Calculated properties

## tetragonal Pd6CuAs in I4/mmm, tetragonal, (100) face, 4.0-Å-thick slab
DFT (r2SCAN) results
remark: doubtful
density of states N(E) averaged over approximately EF ± 0.2 eV: 0.863 states/eV per atom

## trigonal Ca2IrZn6 in P-3m1, trigonal, (0001) face, 11.9-Å-thick slab
OFR2 results
work function: 3.97 eV

## monoclinic Pd2Au2Ag3 in C2/m, monoclinic, (001) face, 12.5-Å-thick slab
vdW-DF-C09 results
remark: doubtful: it includes the strain energy of another functional's geometry
γ_surf: 1.70 J/m²

## trigonal Zr6AuBi2 in P31m, trigonal
hybrid DFT (HSE06) results
density of states N(E) averaged over approximately EF ± 0.4 eV: 0.521 states/eV per atom

## rhombohedral AcTlSe2 in R-3m, rhombohedral, (11-20) face, 13.5-Å-thick slab
hybrid DFT (HSE06) results
conduction band minimum below the vacuum level: 2.22 eV

## Sc5IrPt4 in P4/mmm, neutral Pt vacancy (14-fold site), 40-atom cell, from the pure elements
BEEF-vdW results
remark: doubtful: it includes the strain energy of another functional's geometry
defect formation energy: 2.43 eV

## β-LiSn in I41/amd, (001) surface, 17.1 Å film
r2SCAN+SOC results
theoretical energy gap: 0.00 eV
lab value: bulk LiSn (phase not stated): band gap 0 eV (metallic, no gap)

## cubic Au3VSe4 in P-43m, cubic, Cl incorporated on the Se sublattice (Cl(Se)), 1 out of 16
DFT (r2SCAN) results
remark: doubtful: the run may have ended in a false, metastable or unconverged electronic or spin state
cell spin magnetic moment: 1.046 μ_B
maximum atom-resolved spin moment: 1.358 μ_B

## rhombohedral TiSiC2 in R3m, rhombohedral, (11-20) face, 6.3-Å-thick slab
DFT (PBEsol) results
remark: doubtful: the cells may differ in a second way, such as a distortion that only some of them made, so their differences needn't come from the stated change
theoretical minimum direct band gap: 0.484 eV

## Ba3Sr2Ca in Cmmm, neutral Sr interstitial, 24-atom cell
DFT (PBEsol) results
density of states N(E) averaged over approximately EF ± 0.4 eV: 1.430 states/eV per atom

## tetragonal MgIn2 in I4/mmm, tetragonal, Pb incorporated on the Mg sublattice (PbMg), 1 out of 9
DFT (PBEsol) results
cell length a: 3.344 Å
c: 12.92 Å
average distance from the dopant site to its 12 nearest neighbors: 3.272 Å
volume change per atom: 2.063 %

## tetragonal RhPtNi2 in P4mm, tetragonal
vdW-DF2 results
remark: doubtful: it includes the strain energy of another functional's geometry
formation energy from the elements: 0.17 eV atom⁻¹

## cubic TiRhCoSn in F-43m, cubic, (110) face, 6.5-Å-thick slab
GAM results
remark: not the ground state; doubtful
work function: 4.14 eV

## orthorhombic Rb2GeClIBr2 in Immm, orthorhombic
DFT (PBEsol) results
directionally averaged hole effective mass (harmonic mean): 0.108 m₀
maximum zone-centre vibrational frequency of the computational cell: 133.1 cm-1

## hexagonal TaWMo2Co12 in P-6m2, hexagonal
DFT (r2SCAN) results
density of states N(E) averaged over approximately EF ± 0.4 eV: 0.642 states/eV per atom
spin polarization near EF: -4.37 %
maximum atom-resolved spin moment: 0.710 μ_B

## cubic VCr in Fd-3m, cubic
MS-B86bl results
density of states N(E) averaged over approximately EF ± 0.2 eV: 0.959 states/eV per atom
Fermi velocity averaged over the Fermi surface: 4.463 10⁵ m/s

## Sc3As2Se in C2/m, Sn substituting for As, 1 in 10
DFT (r2SCAN) results
density of states N(E) averaged over approximately EF ± 0.4 eV: 0.289 states/eV per atom

## hexagonal Ni5Al in P-62m, hexagonal
DFT (LDA) results
density of states N(E) averaged over approximately EF ± 0.2 eV: 1.494 states/eV per atom
spin polarization near EF: -27.53 %
maximum atom-resolved spin moment: 0.156 μ_B

## orthorhombic Hf3Co2CuAu2 in Ama2, orthorhombic
DFT (r2SCAN) results
mass density: 14.16 g/cm^3
average nearest-neighbor distance: 2.619 Å
cell length a: 6.345 Å
b-axis lattice constant: 11.90 Å
c: 6.896 Å
avg. distance from Au to its 12 NNs: 2.920 Å

## trigonal Ba2Si in P31m, trigonal, Ga incorporated on the Si sublattice (GaSi) (3-fold site), 1 out of 9
DFT (r2SCAN) results
ΔE_sub: 0.56 eV

## orthorhombic SrMgAu in Pnma, orthorhombic, (001) face, 8.9-Å-thick slab
DFT (LDA) results
work function: 1.76 eV

## rhombohedral Rb3WO3F3 in R3, rhombohedral, P incorporated on the O sublattice (PO), 1 out of 9
optB88-vdW results
theoretical largest energy gap near the Fermi level: 1.453 eV
theoretical gap between the highest occupied and lowest unoccupied levels: 0.305 eV

## LiZrNiIn in F-43m, Pt substituting for Ni, 1 in 8
HISS results
theoretical largest energy gap near the Fermi level: 0.682 eV
theoretical gap between the highest occupied and lowest unoccupied levels: 0.682 eV

## trigonal Mg3RhCu2 in P-3m1, trigonal, (10-10) face, 3.8-Å-thick slab
DFT (r2SCAN) results
density of states N(E) averaged over approximately EF ± 0.2 eV: 0.485 states/eV per atom